Within rev-vdW-DF2 with HSE06 band edges, fluorine at an interstitial site (F_{i}) in zinc-blende boron nitride (each chemical potential set to the energy per atom of the pure element) (remark: a lower state may be missing; not checked against measurements) is found to have an E_form (E_F at midgap) of 8.69 eV and a thermodynamically stable charge state at E_F = E_VBM + E_g/2 of 0.00 e. Cerium at the zirconium position (CeZr) in monoclinic zirconium oxide (each chemical potential set to the energy per atom of the pure element) was studied in rev-vdW-DF2 with HSE06 band edges (remark: not checked against measurements), where its E_form (E_F at midgap) equals 0.89 eV and its thermodynamically stable charge state at E_F = E_VBM + E_g/2 equals 0.00 e. Within r²SCAN+rVV10 with HSE06 band edges, titanium at an interstitial site (Ti_{i}) in alpha-germanium(II) telluride (each chemical potential set to the energy per atom of the pure element) (remark: a lower state may be missing; not checked against measurements) is found to have an E_form (E_F at midgap) of 0.40 eV and a thermodynamically stable charge state at E_F = E_VBM + E_g/2 of 2 e. Molybdenum at an interstitial site (Mo_{i}) in C-type yttrium(III) oxide (each chemical potential set to the energy per atom of the pure element) was studied in r²SCAN with HSE06 band edges (remark: a lower state may be missing; an unsure finite-size correction; not checked against measurements), where its E_form (E_F at midgap) equals 3.42 eV and its thermodynamically stable charge state at E_F = E_VBM + E_g/2 equals 3 e. Within r²SCAN+rVV10 with HSE06 band edges, sodium at an interstitial site (Na_{i}) in indium monophosphide (each chemical potential set to the energy per atom of the pure element) (remark: a lower state may be missing; not checked against measurements) is found to have an E_form (E_F at midgap) of -0.09 eV and a thermodynamically stable charge state at E_F = E_VBM + E_g/2 of 1 e. W on Al's site in zinc-blende AlP (F-43m) (with the pure elements as reservoirs) was studied in HSE06 (remark: a hybrid suits this metal reservoir poorly; not checked against measurements), where its E_form (E_F at midgap) equals 3.52 eV, its thermodynamically stable charge state at E_F = E_VBM + E_g/2 equals 1 e, its defect formation energy of the +2 charge state for E_F at the valence band edge equals 2.34 eV, its defect formation energy of the +1 charge state for E_F at the valence band edge equals 2.38 eV, its defect formation energy of the 0 charge state for E_F at the valence band edge equals 4.02 eV and its defect formation energy of the -1 charge state for E_F at the valence band edge equals 6.26 eV. Within rev-vdW-DF2 with HSE06 band edges, hydrogen at an interstitial site (H_{i}) in cristobalite-like germanium(IV) selenide (#122) (each chemical potential set to the energy per atom of the pure element) (remark: not checked against measurements) is found to have an E_form (E_F at midgap) of 0.71 eV and a thermodynamically stable charge state at E_F = E_VBM + E_g/2 of 1 e. Tantalum at the aluminum position (TaAl) in alpha-aluminium oxide (#167) (each chemical potential set to the energy per atom of the pure element) was studied in rev-vdW-DF2 with HSE06 band edges (remark: not checked against measurements), where its E_form (E_F at midgap) equals 3.71 eV and its thermodynamically stable charge state at E_F = E_VBM + E_g/2 equals 2 e. Within HSE06, carbon at an interstitial site (C_{i}) in bixbyite dysprosium(III) oxide (each chemical potential set to the energy per atom of the pure element) (remark: a lower state may be missing; the guest's 4f shell is frozen; not checked against measurements) is found to have an E_form (E_F at midgap) of 4.19 eV, a thermodynamically stable charge state at E_F = E_VBM + E_g/2 of 2 e, a defect formation energy of the +4 charge state for E_F at the valence band edge of -6.11 eV, a defect formation energy of the +2 charge state for E_F at the valence band edge of -1.28 eV, a defect formation energy of the +1 charge state for E_F at the valence band edge of 1.83 eV and a defect formation energy of the -1 charge state for E_F at the valence band edge of 8.98 eV. Within rev-vdW-DF2 with HSE06 band edges, Sn on As's site in CuAu-ordered GaAlAs2 (P-4m2) (an ordered alloy, with the pure elements as reservoirs) (remark: not checked against measurements) is found to have an E_form (E_F at midgap) of 1.93 eV and a thermodynamically stable charge state at E_F = E_VBM + E_g/2 of -1 e. Ruthenium at an interstitial site (Ru_{i}) in ordered In0.75Al0.25As (#215) (chemically ordered alloy, elemental reservoirs (Δμ_i = 0 for all species)) was studied in r²SCAN+rVV10 with HSE06 band edges (remark: a lower state may be missing; not checked against measurements), where its E_form (E_F at midgap) equals 2.77 eV and its thermodynamically stable charge state at E_F = E_VBM + E_g/2 equals 1 e. Fluorine at an interstitial site (F_{i}) in indium monoarsenide (each chemical potential set to the energy per atom of the pure element) was studied in HSE06 (remark: a lower state may be missing; not checked against measurements), where its E_form (E_F at midgap) equals -2.00 eV, its thermodynamically stable charge state at E_F = E_VBM + E_g/2 equals -1 e, its defect formation energy of the +1 charge state for E_F at the valence band edge equals -1.86 eV and its defect formation energy of the -1 charge state for E_F at the valence band edge equals -1.79 eV. Molybdenum at the aluminum position (MoAl) in aluminium antimonide (each chemical potential set to the energy per atom of the pure element) was studied in HSE06 (remark: a hybrid suits this metal reservoir poorly; not checked against measurements), where its E_form (E_F at midgap) equals 3.21 eV, its thermodynamically stable charge state at E_F = E_VBM + E_g/2 equals 0.00 e, its defect formation energy of the +1 charge state for E_F at the valence band edge equals 2.60 eV, its defect formation energy of the 0 charge state for E_F at the valence band edge equals 3.21 eV, its defect formation energy of the -1 charge state for E_F at the valence band edge equals 4.31 eV and its defect formation energy of the -2 charge state for E_F at the valence band edge equals 5.80 eV. Zr on Cd's site in wurtzite CdS (P63mc) (with the pure elements as reservoirs) was studied in HSE06 (remark: a hybrid suits this metal reservoir poorly; not checked against measurements), where its E_form (E_F at midgap) equals -2.05 eV, its thermodynamically stable charge state at E_F = E_VBM + E_g/2 equals 2 e, its defect formation energy of the +2 charge state for E_F at the valence band edge equals -4.28 eV and its defect formation energy of the +1 charge state for E_F at the valence band edge equals -2.41 eV. Ruthenium at an interstitial site (Ru_{i}) in arsenic(III) selenide (#12) (each chemical potential set to the energy per atom of the pure element) was studied in r²SCAN+rVV10 with HSE06 band edges (remark: a lower state may be missing; not checked against measurements), where its E_form (E_F at midgap) equals 0.74 eV and its thermodynamically stable charge state at E_F = E_VBM + E_g/2 equals 0.00 e. Within rev-vdW-DF2 with HSE06 band edges, boron at an interstitial site (B_{i}) in cubic scandium(III) oxide (each chemical potential set to the energy per atom of the pure element) (remark: a lower state may be missing; not checked against measurements) is found to have an E_form (E_F at midgap) of 0.36 eV and a thermodynamically stable charge state at E_F = E_VBM + E_g/2 of 3 e. Within HSE06, tantalum at an interstitial site (Ta_{i}) in 2H-tungsten(IV) selenide (#194) (each chemical potential set to the energy per atom of the pure element) (remark: a lower state may be missing; a hybrid suits this metal reservoir poorly; not checked against measurements) is found to have an E_form (E_F at midgap) of 4.92 eV, a thermodynamically stable charge state at E_F = E_VBM + E_g/2 of 2 e, a defect formation energy of the +2 charge state for E_F at the valence band edge of 3.40 eV, a defect formation energy of the 0 charge state for E_F at the valence band edge of 5.62 eV and a defect formation energy of the -2 charge state for E_F at the valence band edge of 8.38 eV. Within r²SCAN with HSE06 band edges, arsenic at an interstitial site (As_{i}) in tungstic oxide (#14) (each chemical potential set to the energy per atom of the pure element) (remark: a lower state may be missing; not checked against measurements) is found to have an E_form (E_F at midgap) of -2.67 eV and a thermodynamically stable charge state at E_F = E_VBM + E_g/2 of 3 e. Within HSE06, phosphorus at the antimony position (PSb) in orthorhombic antimony(III) selenide (#62) (Wyckoff position 4c, 6-fold coordinated by Se, mean distance 2.95 Å, elemental reservoirs) (remark: not checked against measurements) is found to have an E_form (E_F at midgap) of 0.76 eV, a thermodynamically stable charge state at E_F = E_VBM + E_g/2 of 0.00 e, a defect formation energy of the +2 charge state for E_F at the valence band edge of 0.15 eV, a defect formation energy of the 0 charge state for E_F at the valence band edge of 0.76 eV and a defect formation energy of the -2 charge state for E_F at the valence band edge of 3.38 eV. Cl on O's site in alpha-SnO (P4/nmm) (with the pure elements as reservoirs) was studied in rev-vdW-DF2 with HSE06 band edges (remark: an unsure finite-size correction; not converged with the cell's size; not checked against measurements), where its E_form (E_F at midgap) equals 3.36 eV and its thermodynamically stable charge state at E_F = E_VBM + E_g/2 equals 1 e. Within rev-vdW-DF2 with HSE06 band edges, aluminum at the zinc position (AlZn) in zinc monoselenide (each chemical potential set to the energy per atom of the pure element) (remark: not checked against measurements) is found to have an E_form (E_F at midgap) of -0.43 eV and a thermodynamically stable charge state at E_F = E_VBM + E_g/2 of 1 e. A substitutional molybdenum atom (MoGe) in germanium (each chemical potential set to the energy per atom of the pure element) was studied in rev-vdW-DF2 with HSE06 band edges (remark: an unsure finite-size correction; not checked against measurements), where its E_form (E_F at midgap) equals 2.97 eV and its thermodynamically stable charge state at E_F = E_VBM + E_g/2 equals 0.00 e. Within rev-vdW-DF2 with HSE06 band edges, zirconium at the bismuth position (ZrBi) in Bi1 Sb1 Te3 (#10) (chemically ordered alloy, elemental reservoirs (Δμ_i = 0 for all species)) (remark: an unsure finite-size correction; not checked against measurements) is found to have an E_form (E_F at midgap) of -1.55 eV and a thermodynamically stable charge state at E_F = E_VBM + E_g/2 of 1 e. Tin at the molybdenum position (SnMo) in rhombohedral molybdenum(IV) sulfide (each chemical potential set to the energy per atom of the pure element) was studied in rev-vdW-DF2 with HSE06 band edges (remark: not checked against measurements), where its E_form (E_F at midgap) equals 4.95 eV and its thermodynamically stable charge state at E_F = E_VBM + E_g/2 equals -1 e. Nitrogen at an interstitial site (N_{i}) in aluminium arsenide (each chemical potential set to the energy per atom of the pure element) was studied in rev-vdW-DF2 with HSE06 band edges (remark: a lower state may be missing; not checked against measurements), where its E_form (E_F at midgap) equals 1.81 eV and its thermodynamically stable charge state at E_F = E_VBM + E_g/2 equals 0.00 e. Within r²SCAN with HSE06 band edges, sodium at an interstitial site (Na_{i}) in sinoite (disilicon dinitride oxide) (each chemical potential set to the energy per atom of the pure element) (remark: a lower state may be missing; not checked against measurements) is found to have an E_form (E_F at midgap) of -0.62 eV and a thermodynamically stable charge state at E_F = E_VBM + E_g/2 of 1 e. Within HSE06, boron at the aluminum position (BAl) in normal spinel magnesium aluminium oxide (each chemical potential set to the energy per atom of the pure element) (remark: not checked against measurements) is found to have an E_form (E_F at midgap) of 4.32 eV, a thermodynamically stable charge state at E_F = E_VBM + E_g/2 of 0.00 e, a defect formation energy of the +1 charge state for E_F at the valence band edge of 3.20 eV, a defect formation energy of the 0 charge state for E_F at the valence band edge of 4.32 eV and a defect formation energy of the -2 charge state for E_F at the valence band edge of 18.04 eV. Within r²SCAN+rVV10 with HSE06 band edges, Ta on Ga's site in zinc-blende GaSb (F-43m) (with the pure elements as reservoirs) (remark: an unsure finite-size correction; not checked against measurements) is found to have an E_form (E_F at midgap) of 2.77 eV and a thermodynamically stable charge state at E_F = E_VBM + E_g/2 of 0.00 e. Nb on Mo's site in 2H-MoTe2 (P63/mmc) (with the pure elements as reservoirs) was studied in rev-vdW-DF2 with HSE06 band edges (remark: not checked against measurements), where its E_form (E_F at midgap) equals -0.80 eV and its thermodynamically stable charge state at E_F = E_VBM + E_g/2 equals -1 e. Titanium at the gallium position (TiGa) in corundum-type gallia (each chemical potential set to the energy per atom of the pure element) was studied in rev-vdW-DF2 with HSE06 band edges (remark: not checked against measurements), where its E_form (E_F at midgap) equals -4.05 eV and its thermodynamically stable charge state at E_F = E_VBM + E_g/2 equals 1 e. Within r²SCAN with HSE06 band edges, aluminum at the silicon position (AlSi) in silicon carbodiimide nitride (#41) (each chemical potential set to the energy per atom of the pure element) (remark: not checked against measurements) is found to have an E_form (E_F at midgap) of -0.36 eV and a thermodynamically stable charge state at E_F = E_VBM + E_g/2 of -1 e. Within HSE06, tin at the carbon position (SnC) in 4H-carborundum (#186) (Wyckoff site 2b, CN = 4 (Si), d_avg = 1.88 Å, elemental reservoirs) (remark: not checked against measurements) is found to have an E_form (E_F at midgap) of 8.22 eV, a thermodynamically stable charge state at E_F = E_VBM + E_g/2 of 0.00 e, a defect formation energy of the +3 charge state for E_F at the valence band edge of 6.83 eV, a defect formation energy of the +2 charge state for E_F at the valence band edge of 6.90 eV, a defect formation energy of the +1 charge state for E_F at the valence band edge of 7.32 eV and a defect formation energy of the 0 charge state for E_F at the valence band edge of 8.22 eV.